We ran transition-state theory on RPBE//r²SCAN+rVV10 on the reaction WF5* → WF4* + F* (further dissociation; following WF6 → WF5* + F*; the grafted W is bonded to four W of the surface) on W(110) clean surface (A = 1.13 nm² per surface cell) (remark: not checked against measurements) and found that its log10[k(100 °C)/s⁻¹] is 7.9, its log10[k(200 °C)/s⁻¹] is 8.8, its log10[k(300 °C)/s⁻¹] is 9.4 and its log10[k(400 °C)/s⁻¹] is 9.8.
When the reaction Sb (second layer) + Ge (top layer) → Sb (top layer) + Ge (second layer) (direct exchange between the top two layers; the two bonded atoms swap places directly, with no adatom or vacancy to help) on otherwise bare Si(001)-2×1 surface with a full top layer of Ge atoms (A = 2.36 nm² per surface cell) is calculated with transition-state theory on RPBE//r²SCAN+rVV10 (remark: not checked against measurements; its electronic state is in doubt), the log10[k(400 °C)/s⁻¹] is 7.7, the log10[k(600 °C)/s⁻¹] is 9.0, the log10[k(800 °C)/s⁻¹] is 9.9 and the log10[k(1000 °C)/s⁻¹] is 10.4.
We ran transition-state theory on RPBE//r²SCAN+rVV10 on the reaction O-Ru(EtCp)* + N2H4 → O-Ru(NHNH2)* + EtCpH (co-reactant's ligand exchange; following O-H* + Ru(EtCp)(dmpd) → O-Ru(EtCp)* + Hdmpd; the grafted Ru is bonded to one O and one OH of the surface; dmpd = 2,4-dimethylpentadienyl) on α-cristobalite SiO₂(101) surface with a single-silanol density of 4.9 nm⁻² (A = 1.63 nm² per surface cell) (remark: r2SCAN+rVV10 missed its lab check on barriers; a spin crossing wasn't calculated; the products lie above the transition state; the reference surface relaxed to a lower form) and found that its base-10 logarithm of the rate constant (s⁻¹) at 100 °C, with the adsorbed state as the initial state is -10.5, its base-10 logarithm of the rate constant (s⁻¹) at 200 °C, with the adsorbed state as the initial state is -5.7, its base-10 logarithm of the rate constant (s⁻¹) at 300 °C, with the adsorbed state as the initial state is -2.6 and its base-10 logarithm of the rate constant (s⁻¹) at 400 °C, with the adsorbed state as the initial state is -0.4.
We ran transition-state theory on rev-vdW-DF2//r²SCAN+rVV10 on the reaction H* + H* → H2(g) (recombinative desorption) at the two atoms of one dimer (Si-H and Si-H) on H/Si(001)-(2×1) with one C atom at the nearest like surface site not directly bonded to the active site (A = 2.36 nm² per surface cell) (remark: r2SCAN+rVV10 missed its lab check on barriers) and found that its log10[k(400 °C)/s⁻¹] is -4.8, its log10[k(600 °C)/s⁻¹] is -0.6, its log10[k(800 °C)/s⁻¹] is 2.0 and its log10[k(1000 °C)/s⁻¹] is 3.8.
We ran transition-state theory on r²SCAN+rVV10 on the reaction P (second layer) + Ge (top layer) → P (top layer) + Ge (second layer) (direct exchange between the top two layers; the two bonded atoms swap places directly, with no adatom or vacancy to help) on clean Ge(001)-(2×1) (A = 2.56 nm² per surface cell) (remark: not checked against measurements; its electronic state is in doubt) and found that its log10[k(300 °C)/s⁻¹], starting from an intermediate is -0.1, its log10[k(400 °C)/s⁻¹], starting from an intermediate is 2.0 and its log10[k(500 °C)/s⁻¹], starting from an intermediate is 3.4.
When the reaction O-H* + O-W(NtBu)2(NMe2)* → (O)2W(NtBu)2* + HNMe2 (later ligand exchange; following O-H* + W(NtBu)2(NMe2)2 → O-W(NtBu)2(NMe2)* + HNMe2; the grafted W is bonded to one O and one OH of the surface) on amorphous InGaZnO₄ with a surface OH concentration of 6.9 per nm² (A = 1.16 nm² per surface cell) is calculated with transition-state theory on ωB97M-V//r²SCAN+rVV10 (remark: r2SCAN+rVV10 missed its lab check on barriers; one patch of a glass that a learned potential made), the log10[k(100 °C)/s⁻¹] is -1.7, the log10[k(200 °C)/s⁻¹] is 1.3, the log10[k(300 °C)/s⁻¹] is 3.3 and the log10[k(400 °C)/s⁻¹] is 4.7.
We ran transition-state theory on rev-vdW-DF2//r²SCAN+rVV10 on the reaction Ge2H6(g) → GeH3* + GeH3* (dissociative adsorption; the two halves go to facing atoms of two dimer rows) at whichever two nearby dimer atoms give the lowest path (bare Si and bare Si) on adsorbate-free 2×1-reconstructed Si(001) surface in a 4-dimer simulation cell (A = 1.18 nm² per surface cell) (remark: r2SCAN+rVV10 missed its lab check on barriers; a spin crossing wasn't calculated; a state with two lone dangling bonds may have a lower, spin-polarized form) and found that its base-10 logarithm of the rate constant (s⁻¹) at 800 °C, with the adsorbed state as the initial state is 9.9 and its base-10 logarithm of the rate constant (s⁻¹) at 1000 °C, with the adsorbed state as the initial state is 10.4.
When the reaction Mg (adatom) + Ga (top layer) → Mg (top layer) + Ga (adatom) (an adatom's exchange into the top layer) on GaSb(110) clean surface (A = 1.58 nm² per surface cell) is calculated with transition-state theory on r²SCAN+rVV10 (remark: not checked against measurements), the log10[k(400 °C)/s⁻¹] is 6.5, the log10[k(550 °C)/s⁻¹] is 7.7 and the log10[k(700 °C)/s⁻¹] is 8.5.
We ran transition-state theory on HSE06-D3(BJ)//r²SCAN+rVV10 on the etch step (*N)2(*NH)SiF + HF(g) + HF(g) → (*N)2SiF2···*NH2 + HF(g) (HF adding across the Si-N back bond (to *NH), with a second HF as the proton's relay) on β-Si3N4(0001) with 6.0 OH and 6.0 NH per nm² (1.50 nm² cell) (remark: r2SCAN+rVV10 missed its lab check on barriers; a higher saddle may lie on the way; the products lie above the transition state; the surface is metastable, as it has a lower form) and found that its log10 of the forward rate constant (s⁻¹) at 25 °C, starting from the adsorbed reactant is -2.9, its log10 of the forward rate constant (s⁻¹) at 250 °C, starting from the adsorbed reactant is 3.3 and its log10 of the forward rate constant (s⁻¹) at 600 °C, starting from the adsorbed reactant is 6.4.
We ran transition-state theory on RPBE//r²SCAN+rVV10 on the reaction NH3(g) → NH2* + H* (dissociative adsorption; NH2 goes to the Ga atom and H to the N atom) at two bonded surface atoms (bare Ga and bare N) on adsorbate-free GaN(101̄0) with one In incorporated in the top layer at the closest like site not bonded to the reaction center (A = 1.32 nm² per surface cell) (remark: r2SCAN+rVV10 missed its lab check on barriers; the adsorbed state is at another site) and found that its base-10 logarithm of the rate constant (s⁻¹) at 700 °C, with the adsorbed state as the initial state is 9.3, its base-10 logarithm of the rate constant (s⁻¹) at 900 °C, with the adsorbed state as the initial state is 10.0 and its base-10 logarithm of the rate constant (s⁻¹) at 1100 °C, with the adsorbed state as the initial state is 10.5.
We ran transition-state theory on r²SCAN+rVV10 on the reaction CH3* + H* → CH4(g) (recombinative desorption) at two neighbouring rebonded atoms at a step's foot (Si-CH3 and Ge-H) on otherwise clean Si(001)-2×1 with rebonded SB steps (4.73 nm² cell) (remark: this method missed its lab check on barriers; its electronic state is in doubt; the steps were kept buckled, though a level form with spins is lower in some methods) and found that its log10[k(400 °C)/s⁻¹] is -5.4, its log10[k(600 °C)/s⁻¹] is -1.1, its log10[k(800 °C)/s⁻¹] is 1.6 and its log10[k(1000 °C)/s⁻¹] is 3.5.
When the reaction Mg (adatom) + In (top layer) → Mg (top layer) + In (adatom) (an adatom's exchange into the top layer) on InN(101̄0) clean surface (A = 1.61 nm² per surface cell) is calculated with transition-state theory on RPBE//r²SCAN+rVV10 (remark: not checked against measurements), the log10[k(400 °C)/s⁻¹] is 7.2, the log10[k(550 °C)/s⁻¹] is 8.2 and the log10[k(700 °C)/s⁻¹] is 9.0.
When the reaction H* + H* → H2(g) (recombinative desorption) at the two atoms of one dimer (Si-H and Ge-H) on otherwise adsorbate-free Si₀.₇₅Ge₀.₂₅(001) 2×1 surface, epitaxially strained to Si (−1.0%) (A = 2.36 nm² per surface cell) is calculated with transition-state theory on RPBE//r²SCAN+rVV10 (remark: r2SCAN+rVV10 missed its lab check on barriers; a higher saddle may lie on the way; one random arrangement of the alloy; other bonds change too; the surface rearranged as it relaxed), the log10[k(400 °C)/s⁻¹] is 0.5, the log10[k(600 °C)/s⁻¹] is 3.5, the log10[k(800 °C)/s⁻¹] is 5.4 and the log10[k(1000 °C)/s⁻¹] is 6.7.
We ran transition-state theory on rev-vdW-DF2//r²SCAN+rVV10 on the etch step *MoOF2 + *F → MoOF3(g) (the Mo is an adatom, and takes F from the terrace) on Mo(110) with 0.9 F per nm² on its terrace (1.12 nm² cell) (remark: not checked against measurements; the products lie above the transition state) and found that its lg(k/s⁻¹) for passage over the barrier at 25 °C is 4.6, its lg(k/s⁻¹) for passage over the barrier at 250 °C is 8.0 and its lg(k/s⁻¹) for passage over the barrier at 600 °C is 9.8.
When the reaction ZnEt* → Zn* + Et* (further dissociation; following ZnEt2 → ZnEt* + Et*; the grafted Zn is bonded to three Ru of the surface) on bare Ru(0001) (1.01 nm² cell) is calculated with transition-state theory on r²SCAN+rVV10 (remark: not checked against measurements), the log10[k(100 °C)/s⁻¹] is 7.5, the log10[k(200 °C)/s⁻¹] is 8.5, the log10[k(300 °C)/s⁻¹] is 9.1 and the log10[k(400 °C)/s⁻¹] is 9.6.
When the reaction Bi (adatom) + P (top layer) → Bi (top layer) + P (adatom) (an adatom's exchange into the top layer) on clean GaP(110) (1.25 nm² cell) is calculated with transition-state theory on r²SCAN+rVV10 (remark: not checked against measurements; a lower path may exist), the log10[k(400 °C)/s⁻¹] is -2.2, the log10[k(550 °C)/s⁻¹] is 0.5 and the log10[k(700 °C)/s⁻¹] is 2.3.
When the reaction As (adatom) + Si (top layer) → As (top layer) + Si (adatom) (an adatom's exchange into the top layer) on clean Si(001)-(2×1) under −3.0% biaxial strain (A = 2.22 nm² per surface cell) is calculated with transition-state theory on RPBE//r²SCAN+rVV10 (remark: not checked against measurements; a bare dimer is flat rather than buckled in some state), the log10[k(400 °C)/s⁻¹] is 5.6, the log10[k(600 °C)/s⁻¹] is 7.2, the log10[k(800 °C)/s⁻¹] is 8.3 and the log10[k(1000 °C)/s⁻¹] is 9.0.
When the reaction OH* + aniline → NHPh* + H2O (surface group's replacement) on hydroxylated wz-ZnO(0001) with 5.6 bridging OH per nm² (A = 1.08 nm² per surface cell) is calculated with transition-state theory on r²SCAN+rVV10 (remark: not checked against measurements; a more strongly bound state lies off this path; the polar slab has an unscreened field; the product isn't quite the equation's; the products lie above the transition state), the base-10 logarithm of the rate constant (s⁻¹) at 100 °C, with the adsorbed state as the initial state is 10.2, the base-10 logarithm of the rate constant (s⁻¹) at 200 °C, with the adsorbed state as the initial state is 10.6, the base-10 logarithm of the rate constant (s⁻¹) at 300 °C, with the adsorbed state as the initial state is 10.9 and the base-10 logarithm of the rate constant (s⁻¹) at 400 °C, with the adsorbed state as the initial state is 11.1.
When the ligand transfer F* + BCl3 → Cl* + BFCl2, which hands Cl to a top Sc atom (originally bonded to 5 F) on ScF₃(100) surface at its five-coordinated site (surface area of 1.62 nm² per cell) is calculated with transition-state theory on r²SCAN+rVV10 (remark: this method missed its lab check on barriers; a higher saddle may lie on the way; a lower path may exist; the products lie above the transition state; the saddle covers only a later part of the step), the base-10 logarithm of the forward rate constant in s⁻¹ at 150 °C, with the adsorbed state as the initial state is 10.2, the base-10 logarithm of the forward rate constant in s⁻¹ at 250 °C, with the adsorbed state as the initial state is 10.8 and the base-10 logarithm of the forward rate constant in s⁻¹ at 350 °C, with the adsorbed state as the initial state is 11.2.
When the reaction C5H5* + H* → CpH (ligand's removal by adsorbed hydrogen; following CpH → C5H5* + H*) on Rh(111) clean surface (A = 0.99 nm² per surface cell) is calculated with transition-state theory on rev-vdW-DF2//r²SCAN+rVV10 (remark: not checked against measurements; its electronic state is in doubt; r2SCAN+rVV10's magnetism here may be an artefact; the products lie above the transition state), the log10[k(100 °C)/s⁻¹] is 0.7, the log10[k(200 °C)/s⁻¹] is 3.4, the log10[k(300 °C)/s⁻¹] is 5.1 and the log10[k(400 °C)/s⁻¹] is 6.3.
We ran transition-state theory on r²SCAN+rVV10 on the reaction O-H* + GaMe3 → O-GaMe2* + CH4 (first ligand exchange) on Ge(100)-(2×1), with one OH and one H on each dimer, and every OH on the same side of the row (1.28 nm² cell) (remark: this method missed its lab check on barriers) and found that its base-10 logarithm of the rate constant (s⁻¹) at 400 °C, with the adsorbed state as the initial state is 6.1.
We ran transition-state theory on ωB97M-V//r²SCAN+rVV10 on the reaction O-AlMe(OiPr)* + O3 → O-Al(OiPr)(OOOMe)* (oxidant's insertion; following O-H* + AlMe2(OiPr) → O-AlMe(OiPr)* + CH4; the grafted Al is bonded to one O and one OH of the surface) on hydroxylated α-Al2O3(0001), with 15.3 bridging OH per nm² (1.37 nm² cell) (remark: not checked against measurements; a barrierless path may exist; a higher saddle may lie on the way; a lower path may exist; one determinant describes ozone poorly; the saddle covers only a later part of the step; the saddle may be that of another motion) and found that its log10(k/s⁻¹) from the start of the reaction path at 100 °C is 10.3, its log10(k/s⁻¹) from the start of the reaction path at 200 °C is 10.7, its log10(k/s⁻¹) from the start of the reaction path at 300 °C is 11.0 and its log10(k/s⁻¹) from the start of the reaction path at 400 °C is 11.1.
We ran transition-state theory on r²SCAN+rVV10 on the reaction H* + H* → H2(g) (recombinative desorption) at the two atoms of one dimer (Si-H and Si-H) on otherwise clean Si(001)-2×1, with one Sb atom just under the site (2.36 nm² cell) (remark: this method missed its lab check on barriers; a lower path may exist) and found that its log10[k(400 °C)/s⁻¹] is -5.5, its log10[k(600 °C)/s⁻¹] is -1.2, its log10[k(800 °C)/s⁻¹] is 1.6 and its log10[k(1000 °C)/s⁻¹] is 3.5.
We ran transition-state theory on rev-vdW-DF2//r²SCAN+rVV10 on the reaction MoO2Cl* → MoO2* + Cl* (further dissociation; following MoO2Cl2 → MoO2Cl* + Cl*; the grafted Mo is bonded to four Co of the surface) on bare Co(0001) (0.84 nm² cell) (remark: not checked against measurements) and found that its log10[k(100 °C)/s⁻¹] is 3.3, its log10[k(200 °C)/s⁻¹] is 5.3, its log10[k(300 °C)/s⁻¹] is 6.6 and its log10[k(400 °C)/s⁻¹] is 7.5.
We ran transition-state theory on rev-vdW-DF2//r²SCAN+rVV10 on the etch step *NbOCl2 + *Cl → NbOCl3(g) (the Nb is an adatom, and takes Cl from the terrace) on Nb(110) with a terrace Cl density of 0.8 per nm² (surface area of 1.23 nm² per cell) (remark: not checked against measurements; a higher saddle may lie on the way; the products lie above the transition state) and found that its lg(k/s⁻¹) for passage over the barrier at 25 °C is 4.0, its lg(k/s⁻¹) for passage over the barrier at 250 °C is 7.7 and its lg(k/s⁻¹) for passage over the barrier at 600 °C is 9.6.
We ran transition-state theory on RPBE//r²SCAN+rVV10 on the reaction P (adatom) + Sb (top layer) → P (top layer) + Sb (adatom) (an adatom's exchange into the top layer) on GaSb(110) clean surface (A = 1.58 nm² per surface cell) (remark: not checked against measurements; a lower path may exist) and found that its log10[k(400 °C)/s⁻¹] is 7.2, its log10[k(550 °C)/s⁻¹] is 8.2 and its log10[k(700 °C)/s⁻¹] is 8.9.
When the etch step *HfF5 + *O + HF(g) + H2O(g) → *HfF5-F + *O-H + H2O(g) (HF splitting its H-F bond over HfF5 and O, with H2O as the proton's relay) on amorphous HfO2 with 6.7 F per nm² (at a site where one Hf atom starts bonded to F at 1.89, F at 2.06, F at 2.09, F at 2.15, F at 2.16, O at 1.96 Å, 1.19 nm² cell) is calculated with transition-state theory on HSE06-D3(BJ)//r²SCAN+rVV10 (remark: not checked against measurements; a barrierless path may exist; a higher saddle may lie on the way; a lower path may exist; one patch of a glass that a learned potential made; one site of one small amorphous model; the products lie above the transition state; the saddle may be that of another motion; the surface is metastable, as it has a lower form), the base-10 logarithm of the forward rate constant in s⁻¹ at 25 °C, with the adsorbed state as the initial state is -1.9, the base-10 logarithm of the forward rate constant in s⁻¹ at 250 °C, with the adsorbed state as the initial state is 4.8 and the base-10 logarithm of the forward rate constant in s⁻¹ at 600 °C, with the adsorbed state as the initial state is 8.4.
We ran transition-state theory on rev-vdW-DF2//r²SCAN+rVV10 on the etch step (*NH)2(*O)Si(OH) + HCl(g) → (*NH)(*O)SiCl(OH) + *NH2 (HCl breaking the Si-N back bond) on Si₂N₂O (amorphous, surface groups per nm²: 1.7 NH₂, 3.4 OH, 3.4 NH) (Si center, neighbors before reaction O (1.62 Å), O (1.66 Å), N (1.70 Å) and N (1.73 Å), scission of the 1.73 Å bond, 1.18 nm² cell) (remark: r2SCAN+rVV10 missed its lab check on barriers; a higher saddle may lie on the way; a proton is already shared or passed in the adsorbed state; its edge-sharing tetrahedra may be unusually reactive; one patch of a glass that a learned potential made; one site of one small amorphous model; the saddle covers only a later part of the step; the surface is metastable, as it has a lower form) and found that its log10 of the forward rate constant (s⁻¹) at 25 °C, starting from the adsorbed reactant is -2.6, its log10 of the forward rate constant (s⁻¹) at 250 °C, starting from the adsorbed reactant is 3.9 and its log10 of the forward rate constant (s⁻¹) at 600 °C, starting from the adsorbed reactant is 7.4.